PBEsol ΔSCF on r2SCAN geometries run on monoclinic HfO2, Ru_Hf center, charge -2, atom: Hf with 7 O at 1.97 to 2.28 Å, 3.9 Å from the defect (remark: such values missed their lab check, which had only other elements; the frozen core may make Hf's shifts 10 to 20% too large; less sure, as charge may have moved towards the hole) finished: binding-energy shift of the Hf 4f photoemission peak from its position in the defect-free material = -0.81 eV